{"formula": "LiSr2AgO4", "sg": "P4/mmm, No. 123", "xc": "r2SCAN", "formation energy from the elements [eV/atom]": -2.00}
{"formula": "SrCuScTe2Se", "sg": "Cmcm, No. 63", "xc": "r2SCAN+rVV10", "formation energy from the elements [eV/atom]": -1.44}
{"formula": "Co2RuGaC", "sg": "P4/mmm", "xc": "r2SCAN", "formation energy from the elements [eV/atom]": 0.00}
{"formula": "FePd8", "sg": "I4/mmm, No. 139", "xc": "r2SCAN", "formation energy from the elements [eV/atom]": -0.10}
{"formula": "YCuIn", "sg": "Pmma", "xc": "r2SCAN", "formation energy from the elements [eV/atom]": -0.47}
{"formula": "PbZnO2", "sg": "Pmn21, No. 31", "xc": "r2SCAN+rVV10", "formation energy from the elements [eV/atom]": -1.41}
{"formula": "Cs2CaCu3F12", "sg": "R-3m, No. 166", "xc": "r2SCAN", "formation energy from the elements [eV/atom]": -2.52}
{"formula": "Mg14NiCu", "sg": "Amm2, No. 38", "xc": "r2SCAN", "formation energy from the elements [eV/atom]": 0.03}